Crystal  Space group  System  Method  Remark  ⁹¹Zr anisotropic hyperfine coupling constant b (A∥ = a + 2b) [MHz]
monoclinic ZrO2  P2_1/c  zirconium vacancy, charge -1, spin 1/2, about C1 symmetry, nucleus: Zr with 7 O at 2.06 to 2.28 Å, 5.8 Å from the atom with the most spin  DD-PBE0 on HSE06 geometries  the state is in doubt; the isotropic part lacks core polarization  -0.11
ordered Hf0.5Zr0.5O2  Pc  native oxygen interstitial neighboring a native oxygen interstitial, polar orthorhombic phase, Hf and Zr in alternate (001) planes, charge +1, spin 1/2, about C1 symmetry, nucleus: Zr with 7 O at 2.04 to 2.25 Å, 2.18 Å from the atom with the most spin  DD-PBE0 on HSE06 geometries  this charge is never the stable one; the isotropic part lacks core polarization  -0.70